First-principles data

| compound | symmetry | theory | hole mass (harmonic mean over directions) [m_e] |
|---|---|---|---|
| Hg1 Li2 S1 Se3 Sn1 | Cm | rev-vdW-DF2 | 0.374 |
| LaYO3 | R-3 | DFT (r2SCAN) | 1.510 |